First-principles data

An H atom (neighbours Ga at 1.69 Å (which has 3 O), In at 2.12 Å (5 O); nearest O at 2.64 and 2.79 Å) at an O vacancy holding two H (charge +2; as one H on metal and a hydroxyl; the missing O was bonded to 2 In, 1 Ga and 1 Zn; nearest metals Ga at 1.9 Å, In at 2.2 Å, In at 2.6 Å, Zn at 2.6 Å and Zn at 3.5 Å) in amorphous InGaZnO4 of low density (4.75 g/cm³) was studied in r2SCAN (remark: such values missed their lab check, which had only other elements; a learned potential made the glass), where its ²H quadrupole coupling constant C_Q equals 0.044 MHz and its η_Q equals 0.53.

Within r2SCAN, a Ga atom (bonded to 4 O and 1 H; to 5 O without the defect; 1.97 Å from the defect) at an O vacancy holding two H (charge 0; as two H on metals; the missing O was bonded to 4 Ga; nearest metals Ga at 1.8 Å, Ga at 2.1 Å, Ga at 2.2 Å, Ga at 2.3 Å and Ga at 3.2 Å) in amorphous Ga2O3 (remark: not checked against measurements; a learned potential made the glass; with the core hole its sign may differ) is found to have a Ga 1s BE shift (initial state only) vs. mean Ga BE of the defect-free film of 0.28 eV and an initial-state chemical shift of the Ga 1s XPS binding energy from the same atom's defect-free value of 0.35 eV.

Cl-doped amorphous In-Ga-O (one Cl_O, In:Ga = 3:1) (at an O site originally bonded to Ga at 1.84 Å, Ga at 1.88 Å, In at 2.18 Å, Fermi level at the conduction band minimum, against ½Cl2 and ½O2) was studied in HSE06 (relaxed in HSE06) (remark: a learned potential made the glass; not checked against measurements; one site in one model), where its E^f (q = +1) equals 2.28 eV.

missing O atom with H added, near the boundary of amorphous HfO₂ on amorphous InGaZnO₄ (5.7 Å into the amorphous HfO2 from interface 1) was studied in HSE06 (remark: one site in one model; this method missed its lab check), where its isotropic hyperfine coupling constant A_iso of the 1H nucleus with the most spin density, charge state +2 equals 764.9 MHz.

A Ru atom (in O3Ru; bonded to 3 O, and to 2 Ru of the surface) of reacted RuO4 (split into O2Ru (on Al and Ru) and 2 × O (on Al and Ru)) on bare RuAl(110) (coverage 1.00 per nm²) was studied in RPBE ΔSCF on r2SCAN+rVV10 geometries (remark: not checked against measurements; other products may be lower; less sure for a transition metal in a compound), where its Ru 3d5/2 BE shift from Ru with 4 bonded O neighbors in RuO₄ vapor (WF of the adsorbate-free surface added) equals -9.50 eV.

Within transition-state theory on rev-vdW-DF2//r2SCAN+rVV10, the reaction Si-H* + MoCl5 → Si-Cl* + MoHCl4 on Si-H-terminated α-cristobalite SiO₂(101) (4.9 groups/nm²) (1.63 nm² cell, gas at 10 Pa) (remark: this method missed its lab check on sticking probabilities) is found to have a log10 of the net rate per site in s⁻¹ at 150 °C, ignoring competing reactions of -7.0, a log10 of the net rate per site in s⁻¹ at 250 °C, ignoring competing reactions of -5.8, a log10 of the net rate per site in s⁻¹ at 350 °C, ignoring competing reactions of -5.0 and a log10 of the net rate per site in s⁻¹ at 450 °C, ignoring competing reactions of -4.4.

Within RPBE, O_i at the Σ5(210)[001] STGB in L1_2 Al₃Sc (0.89 solute atoms per nm²) (remark: not checked against measurements) is found to have a segregation energy at the most favorable site relative to the corresponding bulk Al₃Sc site, negative if segregating of -0.65 eV.

Within HSE06 on r2SCAN+rVV10 geometries, wurtzite GaN with Sc on 50% of the cation sites, with the dopants filling adjacent basal planes in turn (stress-free, Ga24Sc24N48 cell) (remark: this method missed its lab check) is found to have a calculated bandgap (counting any defect levels) of 3.59 eV.